{"formula": "ordered YSc0.5Al0.5N2", "sg": "Cmmm, orthorhombic", "xc": "r2SCAN", "conduction-band effective mass [mₑ]": 0.28}
{"formula": "Sr3In3Ge2TaO14", "sg": "P321", "xc": "HSE06", "conduction-band effective mass [mₑ]": 0.42}
{"formula": "Cd3KLiO4", "sg": "Cm, monoclinic", "xc": "r2SCAN", "conduction-band effective mass [mₑ]": 0.27}
{"formula": "CuAgSbO3", "sg": "Pc", "case": "at 10 GPa", "xc": "r2SCAN", "conduction-band effective mass [mₑ]": 1.63}
{"formula": "orthorhombic tridymite (O2Si)", "sg": "C222_1, orthorhombic", "case": "+2% uniaxial strain along [100]", "xc": "MS-B86bl", "conduction-band effective mass [mₑ]": 0.57, "experiment": "O2Si (amorphous): electron mass 0.5 m_e (film, tunnelling effective mass, thermally grown thin oxide, Fowler-Nordheim tunnelling)"}
{"formula": "SSeW", "sg": "Pm, monoclinic", "case": "+2.25% uniaxial strain along [001]", "xc": "rev-vdW-DF2", "remark": "doubtful", "conduction-band effective mass [mₑ]": 0.52}
{"formula": "C7H3IN4", "sg": "P2_1, monoclinic", "case": "at 1.5 GPa", "xc": "HSE06+D3(BJ)", "remark": "doubtful", "conduction-band effective mass [mₑ]": 4.14}
{"formula": "ordered Sc0.25Ga0.5Al0.25N", "sg": "Pm, monoclinic", "case": "+4.5% shear strain between [100] and [010]", "xc": "r2SCAN", "conduction-band effective mass [mₑ]": 0.28}
{"formula": "ZnAt2", "sg": "I-42d", "xc": "HISS", "conduction-band effective mass [mₑ]": 0.21}
{"formula": "Ga2Se4Te", "sg": "I4/m, tetragonal", "case": "-1% uniaxial strain along [001]", "xc": "PBEsol", "conduction-band effective mass [mₑ]": 0.20}
{"formula": "GeN8PbSi4", "sg": "I-4, tetragonal", "xc": "mBJ", "conduction-band effective mass [mₑ]": 0.46}
{"formula": "ordered Al0.5Ga0.5S", "sg": "Cm, monoclinic", "xc": "mBJ", "remark": "doubtful", "conduction-band effective mass [mₑ]": 0.59}